α-cristobalite SiO2(101) with 4.9 single silanols per nm², band of the umbrella of CH3 bonded to C (2 modes per cell) at the reacting site after the step O-H* + Hf(MeCp)2Me(OMe) → O-Hf(MeCp)2Me* + MeOH, 1.6 nm² cell; DFT (PBEsol) (remark: not checked against measurements; the product may have lower forms; rough, from few k-points); sum of the two in-plane components of the infrared intensity per cell: 7.3 km/mol
clean Si(001)-(2×1) surface, band of the Si-H stretch of SiH bonded to three Si (one mode per cell) at the reacting site after the step SnH4(g) → SnH3* + H* (at neighbouring atoms of two dimers in one row (bare Si and bare Ge)), 2.4 nm² cell; DFT (PBEsol) (remark: not checked against measurements; the product may have lower forms; rough, from few k-points); sum of the two in-plane components of the infrared intensity per cell: 18 km/mol